Simulation summary

compound	space group	theory	result
KCd2RhF8	P2/m	r2SCAN	electron density-of-states effective mass 1.9 m₀; effective density of states in the conduction band at room temperature 6.8e+19 per cm³; splitting between the lowest and second-lowest conduction bands 0.61 eV; hole effective mass 19 m₀; hole DOS effective mass 17 m₀; effective valence band density of states (300 K) 1.8e+21 per cm³
Ca2NiIr3	R-3m	r2SCAN	heat of formation -0.5 eV per atom
Sc2Rh2Ga	Immm	r2SCAN	interband imaginary permittivity ε″ at 3 eV 21; interband imaginary permittivity ε″ at 5 eV 8.7
BaIn2Se4	I422	r2SCAN+rVV10	mn* parallel to the (001) plane 0.59 m₀; electron effective mass along the c axis 0.20 m₀
Ca2CuAl	R3m	r2SCAN+rVV10	shear elastic modulus 11.4 GPa; E 29.9 GPa; Poisson's ratio (μ) 0.31; density 2.48 g/cm^3; inverse volume compressibility 24.0 GPa; AU 1.4
Fe3Co2Ir	Cmmm	r2SCAN	nearest-neighbour bond length d(Fe–Co) 2.44 Å; nearest-neighbour bond length d(Fe–Ir) 2.54 Å
CrRuSb6	C2/m	r2SCAN+rVV10	heat of formation -0.1 eV per atom
LiGaCl3	Pnma	r2SCAN	ratio of bulk to shear moduli (K/G) 1.93; longitudinal wave speed cL 3.61 km s⁻¹; transverse acoustic velocity 2.00 km s⁻¹; mean sound velocity vm 2.23 km s⁻¹; θ_Debye 235 K; minimum lattice thermal conductivity 0.53 W/(m K)
NaCa2RhO4	Cmmm	HSE06	theoretical minimum direct band gap 2.73 eV; theoretical electronic band gap Eg with SOC included 2.73 eV
Ti4Fe3Ru	P4/mmm	r2SCAN	heat of formation -0.4 eV per atom
Hf2Pd2AlBi	I-42d	r2SCAN	elastic stiffness constant C11 189 GPa; elastic stiffness constant C12 96.5 GPa; elastic stiffness constant C13 93.0 GPa; elastic stiffness constant C33 187 GPa; elastic stiffness constant C44 67.3 GPa; elastic stiffness constant C66 66.1 GPa
ZrAgZn	C2/m	r2SCAN	Zn–Zn nearest-neighbor distance 2.49 Å; nearest-neighbour bond length d(Ag–Zn) 2.64 Å; nearest-neighbour bond length d(Zr–Zn) 2.84 Å
Hf2Pt9Ga	P4/mmm	r2SCAN	D(EF) with spin-orbit interaction 0.36 per eV per atom
Cs2SiOSe2	C2/m	r2SCAN+rVV10 shifted to the HSE06 gap	RI at 589 nm (along b) 1.82; refractive index at 589 nm at 58° to the c axis 1.90; refractive index for 589 nm light polarised at an angle of 17° to the a-axis 2.06
Ta5RuRh4	P4/mmm	r2SCAN	elastic stiffness constant C11 370 GPa; elastic stiffness constant C12 181 GPa; elastic stiffness constant C13 205 GPa; elastic stiffness constant C33 400 GPa; elastic stiffness constant C44 98.0 GPa; elastic stiffness constant C66 35.7 GPa
GaAlSb2	P-4m2	r2SCAN+rVV10	mn* parallel to the (001) plane 0.14 m₀; electron effective mass along the c axis 0.14 m₀
CaVO3	P-1	r2SCAN+U	n(V 3d) per atom summed over filled states 2.9; mean energy of the filled vanadium 3d states measured from the valence band edge -3.51 eV; n(O 2p) per atom summed over filled states 5.1; mean energy of the filled oxygen 2p states measured from the valence band edge -3.64 eV
LiSr2TcO6	P2_1/c	r2SCAN	valence-band separation Ev1 − Ev2 0.00 eV
CaRuRhB2	I-4m2	r2SCAN	interband imaginary permittivity ε″ at 0.5 eV 0.21; interband imaginary permittivity ε″ at 0.75 eV 0.17; interband imaginary permittivity ε″ at 1 eV 3.5; interband imaginary permittivity ε″ at 1.25 eV 6.6; interband imaginary permittivity ε″ at 1.5 eV 5.6; interband imaginary permittivity ε″ at 2 eV 12
Rb4Y3NpS8	R-3m	r2SCAN+rVV10	local magnetic moment on Np 3.62 μ_B
Sr2GaVO6	Fm-3m	r2SCAN	electron band mass 1.90 m₀
Al2V4O9	C2/c	r2SCAN+U	highest spin moment in any atom-centred sphere 1.51 μ_B; energy of the most stable non-altermagnetic spin configuration with respect to the most stable altermagnetic one -5.4 meV per magnetic atom
Sc5InGa6	Immm	r2SCAN	In-site Vzz -13.7 ×10²¹ V/m²; In-site field-gradient asymmetry parameter 0.58; In quadrupolar coupling magnitude 256 MHz; highest pure quadrupole resonance frequency of indium 41.4 MHz
La6WO12	R-3	r2SCAN	La-site Vzz -19.9 ×10²¹ V/m²; La-site field-gradient asymmetry parameter 0.55; La quadrupolar coupling magnitude 99.2 MHz; highest pure quadrupole resonance frequency of lanthanum 20.6 MHz; W-site Vzz 15.1 ×10²¹ V/m²; W-site field-gradient asymmetry parameter 0.00
SrCaPd2Ga4	Amm2	r2SCAN	n(Pd 4d) per atom summed over filled states 9.3; occupied Pd 4d band centre relative to EF -3.60 eV; n(Ga 4s) per atom summed over filled states 1.3; occupied Ga 4s band centre relative to EF -6.22 eV; n(Ga 4p) per atom summed over filled states 2.4; occupied Ga 4p band centre relative to EF -2.65 eV
CaGa2Se2S2	Cccm	r2SCAN	S quadrupolar coupling magnitude 14.5 MHz; highest pure quadrupole resonance frequency of sulfur 7.60 MHz
NaTl2TiI6	P1	r2SCAN+U+rVV10	magnetic moment 0.1 μB/atom
Ra2AlAmO5	P2_1	r2SCAN	convex hull distance ΔE_hull 0.0 meV per atom; cohesive energy 5.62 eV per atom; density 8.54 g/cm^3; formation energy per atom including spin-orbit coupling -3.078 eV per atom
Ca2AuBi	P4/mmm	r2SCAN+rVV10	Re εr at 633 nm wavelength -8.2; ε2 at 633 nm 16
BaBi5	Immm	r2SCAN+rVV10	density of states at the Fermi energy 0.55 per eV per atom
V3W(PO4)6	P1	r2SCAN+U	average volume per atom 13 Å³ per atom
MgRhAl5	P4/mmm	r2SCAN	heat of formation -0.4 eV per atom